Calculated properties

r²SCAN predicts that orthorhombic YScO₃ (Pnma) has a Bader volume averaged over Y sites of 12.5 Å^3, a Bader volume averaged over Sc sites of 8.1 Å^3 and a Bader volume averaged over O sites of 13.5 Å^3.
r²SCAN predicts that orthorhombic Zr₃Al₅ (Pmmm) has a number of electrons in occupied 4d states per Zr atom of 3.3, a Zr 4d-band center vs. EF (occupied states) of -1.91 eV, a number of electrons in occupied 3p states per Al atom of 2.1 and an Al 3p-band center vs. EF (occupied states) of -3.09 eV.
r²SCAN predicts that cubic CuFeCr₄Se₈ (F4̄3m) has a magnetization of 0.29 T.
r²SCAN gives tetragonal SrRh₂InSn (P4/nmm) (remark: metallic, and in good metals electrons carry most of the heat) a Pugh ratio (K/G) of 3.25, a longitudinal elastic wave velocity (vl) of 4.14 km s⁻¹, a transverse wave speed cT of 1.94 km s⁻¹, an average speed of sound of 2.18 km s⁻¹, a Debye temperature (ΘD) of 231 K and a κph,min of 0.56 W/mK.
r2SCAN+U+rVV10 gives monoclinic CsCoMnCl₆ (C2) an electron effective mass of 10.00 m₀.
r²SCAN gives tetragonal CeSnOS₂ (P4/nmm) a Ce spin moment magnitude (with SOC) of 0.58 μB and a spin contribution to the total magnetic moment with SOC of 0.60 μB per formula unit.
r²SCAN predicts that orthorhombic Ni₂SbAs (Pbcm) has an enthalpy of formation of -0.26 eV/atom.
r2SCAN+U predicts that tetragonal MgNiO₂ (P4/mmm) has a modulus of rigidity (G) of 124 GPa, an elastic modulus (E) of 305 GPa, a lateral contraction ratio ν of 0.23, a density ρ of 5.20 g/cm³, a K of 189 GPa and a universal anisotropy index A^U of 0.00.